Computed values

[r2SCAN] N diffusion along the coincidence interface of Mo(110) with Ti(0001), matched at 15:14 surface cells, rotated by 0.4°, Ti strained by 1.4% and -0.6% (remark: this method missed its lab check; an idealized interface; metastable, as the host can rebuild around the defect; a lower structure of the clean boundary exists): relative energy of substitutional N, referenced to the most stable N state there = 3.01 eV